DFT results

Compound	System	Method	Remark	Infrared intensity (per cell, field normal to the surface) [km/mol]
a-SiO2 with 4.1 surface OH sites per nm²	band of the O-H stretch of OH bonded to Si (2 modes per cell) at the reacting site after the step O-H* + O-Ru(C5H5)* → (O)2Ru* + CpH (earlier: RuCp2 binds at O-H and loses Cp as CpH), 1.5 nm² per periodic cell	rev-vdW-DF2	not checked against measurements; one small patch, and a learned potential made the glass; the product may have lower forms	33
a-InGaZnO4 with 6.9 surface OH sites per nm²	band of the bend of OH bonded to Ga (the higher in wavenumber of 2 such; one mode per cell) at the reacting site before the step O-H* + WF6 → O-WF5* + HF, 1.2 nm² per periodic cell	DFT-PBEsol	not checked against measurements; one small patch, and a learned potential made the glass	20
amorphous HfO2 with 6.7 OH per nm²	band of the bend of OH bonded to Hf and Mo (mixed with the bend of OH bonded to two Hf; one mode per cell) at the reacting site after the step O-H* + MoO2Cl2 → O-MoO2Cl* + HCl, 1.2 nm² cell	r2SCAN+rVV10	not checked against measurements; one small patch, and a learned potential made the glass; the product may have lower forms	13
clean 2×1-reconstructed Si(001) surface	band of the wag of PH2 bonded to Si (one mode per cell) at the reacting site after the step PH3(g) → PH2* + H* (at the two atoms of one dimer (bare Si and bare Ge)), 2.4 nm² per periodic cell	rev-vdW-DF2	not checked against measurements; the product may have lower forms	1.8
AlN(10-10) passivated with one OH group on every outermost Al and one H atom on every outermost N	band of the Hf-Cl stretch of Cl bonded to Hf (2 modes per cell) at the reacting site after the step O-H* + HfCl4 → O-HfCl3* + HCl, 0.9 nm² per periodic cell	rev-vdW-DF2	not checked against measurements; the product may have lower forms; less sure, as it couples to atoms that were held	28
bare (110)-oriented Mo	band of the C-C stretch of CH bonded to two C and Mo (mixed with the bend of CH bonded to two C and Mo; bend of CH bonded to two C and two Mo; the 3rd highest in wavenumber of 3 such; one mode per cell) at the reacting site after the step aniline → NHPh* + H* (aniline dissociates at a bond to H), 1.1 nm² per periodic cell	DFT-PBEsol	not checked against measurements; the product may have lower forms	0.0
bare (0001)-oriented Ru	band of the C-H stretch of CH3 bonded to N (the 3rd highest in wavenumber of 4 such; 3 modes per cell) at the reacting site after the step Ti(NMe2)4 → Ti(NMe2)3* + NMe2*, 1.0 nm² per periodic cell	r2SCAN+rVV10	not checked against measurements; the product may have lower forms	0.1
β-Si3N4(10-10) with 4.5 NH2 and 4.5 NH per nm²	band of the wag of NH2 bonded to Si (mixed with the motion of the slab's own bonds; 6 modes per cell), 1.3 nm² cell	r2SCAN+rVV10	not checked against measurements; less sure, as it couples to atoms that were held	180
hydroxylated α-Al2O3(0001), with 15.3 bridging OH per nm²	band of the skeletal bend at C bonded to three C and Ru (the higher in wavenumber of 2 such; one mode per cell) at the reacting site after the step Ru(dmbd)(CO)3 → Ru(dmbd)(CO)2* + CO (dmbd = 2,3-dimethylbutadiene), 1.4 nm² cell	rev-vdW-DF2	not checked against measurements; the product may have lower forms	0.1
(110) face of zinc-blende ZnS covered with one H2S per outermost zinc atom, with one in three molecules dissociated into SH and H	band of the bend of SH bonded to Zn (one mode per cell) at the reacting site before the step S-H* + MoO2Cl2 → S-MoO2Cl* + HCl, 1.2 nm² per periodic cell	r2SCAN+rVV10	not checked against measurements	4.1